Calculated properties

According to HSE06 on r2SCAN geometries, an O atom (bonded to 4 In; 3.32 Å from the defect) at interstitial H (charge -1; as a hydroxyl; nearest metals In at 2.7 Å, In at 2.7 Å, In at 3.0 Å, In at 3.3 Å and In at 3.5 Å) in amorphous indium gallium zinc oxide with an atomic ratio of In:Ga:Zn = 3:1:1 (remark: such values missed their lab check; a learned potential made the glass; it may ionize in a larger cell; metals trap two of the electrons, and in HSE06 such forms are almost never as stable as charge +1) has a quadrupole coupling C_Q of ¹⁷O of 3.25 MHz.

According to LAK on r2SCAN geometries, an O atom (bonded to 2 In and 1 Ga at 1.85 to 2.11 Å) in amorphous In-Ga-Zn oxide (In:Ga:Zn = 2:2:1) (defect-free, quenched sample 4) (remark: such values missed their lab check; a learned potential made the glass) has a quadrupole coupling C_Q of ¹⁷O of 4.22 MHz.

According to HSE06 on r2SCAN geometries, an O atom (bonded to 2 Ga and 1 Zn; 3.53 Å from the defect) at an O vacancy (charge +2; the missing O was bonded to 1 In and 2 Ga; nearest metals In at 2.0 Å, Ga at 2.7 Å, Ga at 3.0 Å, Ga at 3.2 Å and Ga at 3.7 Å) in low-density amorphous InGaZnO4 (4.75 g/cm³) (remark: such values missed their lab check; a learned potential made the glass; includes a lasting rearrangement of the glass) has a quadrupole coupling C_Q of ¹⁷O of 4.24 MHz.

According to LAK on r2SCAN geometries, an O atom (bonded to 2 In and 2 Zn; 3.39 Å from the defect) at interstitial H (charge -1; as a hydroxyl; nearest metals In at 2.4 Å, Zn at 2.5 Å, Zn at 2.6 Å, Zn at 2.8 Å and Zn at 2.9 Å) in amorphous indium-zinc oxide (1:3 In:Zn) (remark: such values missed their lab check; a learned potential made the glass; it may ionize in a larger cell; metals trap two of the electrons, and in HSE06 such forms are almost never as stable as charge +1; includes a lasting rearrangement of the glass) has a quadrupole coupling C_Q of ¹⁷O of 1.54 MHz.

According to DFT (r2SCAN), an O atom (bonded to 2 In and 2 Zn; 2.98 Å from the defect) at interstitial H (charge +1; as a hydroxyl; nearest metals Zn at 2.2 Å, Zn at 2.6 Å, In at 2.6 Å, In at 2.7 Å and In at 2.8 Å) in amorphous indium gallium zinc oxide with an atomic ratio of In:Ga:Zn = 4:2:3 (remark: such values missed their lab check; a learned potential made the glass; the sign means little, as η is near 1) has a quadrupole coupling C_Q of ¹⁷O of -1.83 MHz and a field-gradient asymmetry η of 0.96.

According to HSE06 on r2SCAN geometries, an O atom (bonded to 4 In; 3.12 Å from the defect) at an O vacancy (charge 0; the missing O was bonded to 4 In; nearest metals In at 2.0 Å, In at 2.0 Å, In at 2.4 Å, In at 2.7 Å and In at 4.0 Å) in amorphous In2O3 (remark: such values missed their lab check; a learned potential made the glass; it may ionize in a larger cell) has a quadrupole coupling C_Q of ¹⁷O of -1.64 MHz.

At the r2SCAN with semicore states level, an O atom (bonded to 2 In and 1 Ga at 1.83 to 2.14 Å) in amorphous indium gallium zinc oxide with an atomic ratio of In:Ga:Zn = 1:2:1 (defect-free, quenched sample 4) (remark: such values missed their lab check; a learned potential made the glass) shows a quadrupole coupling C_Q of ¹⁷O of 6.13 MHz.